Computed values

At the BEEF-vdW level, the point defect In(Ga) in GaLaPd2 (R-3m) (1 in 8) shows an average DOS within approximately ±0.4 eV of the Fermi level of 0.590 states/eV per atom.
According to DFT (r2SCAN), the (11-20) surface of F6HgLiRb (P312) (10.8 Å film) has an E_vac − E_CBM of 7.97 eV.
According to DFT (r2SCAN), a (100) thin film of Ir3Mg2Zn6 (about 9 Å thick (on the ordered crystal's own axes)) has a calculated energy band gap of 0.00 eV.
According to DFT (PBEsol), the (100) surface of AlBaPdSi2 (I-4m2) (6.4 Å film) has a calculated energy band gap of 0.00 eV.
At the DFT (r2SCAN) level, the (100) surface of GdOCl (P4/nmm) (5.8 Å film) shows a calculated energy band gap of 3.75 eV.
According to DFT (LDA), the point defect Te(Se) in ordered Mg0.25Zn0.75Se (P-43m) (1 in 16) has a calculated maximum gap around the Fermi energy of 1.247 eV and a calculated highest occupied to lowest unoccupied eigenvalue gap of 1.247 eV.
At the hybrid DFT (HSE06) level, the point defect Nb(U) in K2O4U (Cmmm) (25% Nb) shows a calculated maximum gap around the Fermi energy of 2.969 eV, a calculated highest occupied to lowest unoccupied eigenvalue gap of 0.569 eV, a net spin magnetic moment per cell of 1 μB and a maximum site-projected spin moment of 0.279 μB.
According to PBEsol+SOC, a (001) film of Ni4ZnO5 (about 7 Å thick ({110} on the underlying cubic axes)) (remark: not the ground state) has a net magnetic moment μ of 0.50 Bohr magnetons per atom.
According to DFT (PBEsol), the (001) surface of C7Ta6W (C2/m) (13.9 Å film) has a work function of 4.01 eV.
According to HISS, Ca6Mg2O (Fm-3m) has an average DOS within approximately ±0.2 eV of the Fermi level of 0.507 states/eV per atom.
At the DFT (r2SCAN) level, AgMg3Y3Zn2 (P31m) shows a length of lattice vector a of 7.541 Å and a c lattice constant of 4.184 Å.
At the hybrid DFT (HSE06) level, CuAu-ordered CuInS2 (P-4m2) shows a calculated maximum gap around the Fermi energy of 1.222 eV and a calculated highest occupied to lowest unoccupied eigenvalue gap of 1.222 eV. Experiment gives CuInS2 (I-42d) a band gap of 1.53 eV (bulk).
At the r2SCAN+D3(BJ) level, an ultrathin sheet of Ga6SSeTe4 (Cm) (1 layer) shows a cleaving energy of 0.26 J m⁻².
According to DFT (r2SCAN), CrCs4SSe3 (Cm) (remark: doubtful) has an electron effective mass of 2.25 m₀.
According to r2SCAN+SOC, In2PtSc (I4/mmm) (remark: doubtful: it includes the strain energy of another functional's geometry) has an enthalpy of formation of -0.68 eV atom⁻¹.
According to hybrid DFT (HSE06), the (110) surface of Al2Pd (Fm-3m) (10.4 Å film) has a calculated energy band gap of 0.00 eV.